Simulation summary

compound	symmetry	case	method	remark	result
TiCuF6	Fm-3m	-	LDA	doubtful: it includes the strain energy of another functional's geometry	formation energy -2.81 eV atom⁻¹
ZnPbSe2	R3m	-	r2SCAN+rVV10	-	lowest zone-center optical phonon frequency (negative if imaginary) 37.27 1/cm
Cr2LaSi2C	P4/mmm	+0.5% uniaxial strain along [001]	HSE	without LO-TO splitting	top zone-centre optical mode 503 1/cm
Al2InN3	I-4m2	+1.5% uniaxial strain along [110]	GGA-PBEsol	-	elastic strain energy 1.237 meV per atom; tension-positive uniaxial stress 2.326 GPa
SrBaRaSe3	C2/m	-	r2SCAN+SOC	doubtful: it includes the strain energy of another functional's geometry	mixing enthalpy with respect to P-3m1 RaSr2Se3 and P-3m1 RaBa2Se3 11.10 meV per atom
Al2B5N6P	R3m	+1.5% biaxial strain in the (0001) plane	r²SCAN	-	elastic strain energy 6.422 meV per atom; half-trace of the in-plane stress tensor (compression negative) 8.428 GPa
Th2NAsO	P3m1	+1% biaxial strain in the (0001) plane	SCAN+rVV10	-	elastic strain energy 2.888 meV per atom; half-trace of the in-plane stress tensor (compression negative) 2.413 GPa
VScO4	Cmcm	-	LDA+U	doubtful: it includes the strain energy of another functional's geometry	energy relative to the I41/amd phase 30.68 meV per atom
Cd6SSe2Te3	P3m1	-	GLLB-SC	-	m_e* 0.09 m0
CuLa2Mg3	Pmm2	-	LDA	-	density of states within about 0.4 eV of the Fermi energy 0.889 states/eV per atom
Y2Si2Se7	C2/m	-	r²SCAN	-	m_e* 0.32 m0
delafossite AgAlO2	R-3m	-	HSE	-	formation energy -2.07 eV atom⁻¹
Ga2Al2N2AsSb	Pmm2	-	r²SCAN	-	density of states within about 0.4 eV of the Fermi energy 0.159 states/eV per atom; largest normal-mode wavenumber at the simulation cell's Brillouin-zone center 778.0 1/cm
AlGa2In2P5	R3m	-	HSE	-	calculated E_g^dir 1.769 eV
vacancy-ordered double perovskite PtCs2Br6	Fm-3m	-	GGA-PBEsol	-	G_VRH 6.59 GPa; Hill-averaged Young's modulus 16.53 GPa; elastic stiffness c11 17.73 GPa; elastic stiffness c12 7.94 GPa; elastic stiffness c44 8.04 GPa
K2Pd3Se4	Fmmm	-	HSE	-	volume per atom 26.6 Å³/atom